Calculated properties

Formula  Symmetry  Theory  Remark  Mixing energy relative to Ti2N2O and Ti2N2S in the Cmc21 structure [meV atom⁻¹]
monoclinic Ti4N4SO  Cm  DFT-PBEsol  doubtful: the cell and its end members may not have kept one structure  3.214